Computed values

reaction cyclo[CH(SiH3)CHCHCHCH]* → cyclo[CH(SiH2)CHCHCHCH]* + H* on Si/Ti-terminated C54-TiSi2(131) (axes a < b < c) by rev-vdW-DF2 (remark: this method missed its lab check) → energy barrier for the surface reaction from the adsorbed initial state 0.06 eV, ETS − E(gas-phase reactant) -2.31 eV
the reaction SiClI2* → SiClI* + I* on Co/Si-terminated CoSi(100) by optB88-vdW//rev-vdW-DF2 (remark: the same calculation in rev-vdW-DF2 missed its lab check) → energy barrier for the surface reaction from the adsorbed initial state 0.18 eV
the reaction Rh(cod)(Cp)* → Rh(Cp)* + cod* on Rh(111), cod: 1,5-cyclooctadiene by optB88-vdW//rev-vdW-DF2 (remark: the same calculation in rev-vdW-DF2 missed its lab check; DFT didn't follow the whole path) → energy barrier for the surface reaction from the adsorbed initial state 1.58 eV, ETS − E(gas-phase reactant) 0.08 eV
reaction HMe-amd* → Me-amd* + H* on Ni(111), HMe-amd: N,N'-dimethylacetamidine, Me-amd: N,N'-dimethylacetamidinate by rev-vdW-DF2 (remark: this method missed its lab check) → energy barrier for the surface reaction from the adsorbed initial state 0.58 eV, ETS − E(gas-phase reactant) -1.04 eV
acac loss from adsorbed Zn(C2H5)(acac), giving Zn(C2H5)* + acac*, on Ru(0001), acac: acetylacetonate by RPBE//rev-vdW-DF2 (remark: the top lies below the separated reactants or products) → energy barrier for the surface reaction from the adsorbed initial state -0.05 eV, ETS − E(gas-phase reactant) 0.00 eV
AlCl3(ads) → AlCl2(ads) + Cl(ads) on the Mo(111) surface by rev-vdW-DF2 (remark: this method missed its lab check; it probably has a faster way to split) → energy barrier for the surface reaction from the adsorbed initial state 0.29 eV, ETS − E(gas-phase reactant) -3.63 eV
CH3NH(ads) → CH3(ads) + NH(ads) on mixed-terminated (N/Ti) TiN(100) by r2SCAN+rVV10//rev-vdW-DF2 (remark: the same calculation in rev-vdW-DF2 missed its lab check) → energy barrier for the surface reaction from the adsorbed initial state 2.46 eV
SiF3I(ads) → SiF2I(ads) + F(ads) on Si-terminated NiSi2(111) by optB88-vdW//rev-vdW-DF2 (remark: the same calculation in rev-vdW-DF2 missed its lab check; the path may rise further; only an estimate, as no saddle converged) → energy barrier for the surface reaction from the adsorbed initial state 0.44 eV, ETS − E(gas-phase reactant) 0.01 eV
reaction MoH* → Mo* + H* on Mo/N-terminated β-Mo2N(001) by optB88-vdW//rev-vdW-DF2 (remark: the same calculation in rev-vdW-DF2 missed its lab check) → energy barrier for the surface reaction from the adsorbed initial state 0.37 eV
CH3C(O)CHCCHCH(ads) → CH3C(O)CHCCHC(ads) + H(ads) on the Ir(111) surface by optB88-vdW//rev-vdW-DF2 (remark: the same calculation in rev-vdW-DF2 missed its lab check) → energy barrier for the surface reaction from the adsorbed initial state 0.60 eV
the reaction SiCl2CH3* → CH3* + SiCl2* on Si-terminated hexagonal MoSi2(10-11) by r2SCAN+rVV10//rev-vdW-DF2 (remark: the same calculation in rev-vdW-DF2 missed its lab check) → energy barrier for the surface reaction from the adsorbed initial state 0.65 eV
the reaction CH3CH2C* → CH3CHC* + H* on Si-terminated TiSi(210) (axes b < c < a) by optB88-vdW//rev-vdW-DF2 (remark: the same calculation in rev-vdW-DF2 missed its lab check) → energy barrier for the surface reaction from the adsorbed initial state 0.59 eV
the reaction NO* → N* + O* on Si-terminated NbSi2(10-12) by optB88-vdW//rev-vdW-DF2 (remark: the same calculation in rev-vdW-DF2 missed its lab check; the surface itself rearranges) → energy barrier for the surface reaction from the adsorbed initial state 0.33 eV
CHOH(ads) → HCO(ads) + H(ads) on Al-terminated Al3Ti(110) by optB88-vdW//rev-vdW-DF2 (remark: the same calculation in rev-vdW-DF2 missed its lab check) → energy barrier for the surface reaction from the adsorbed initial state 0.56 eV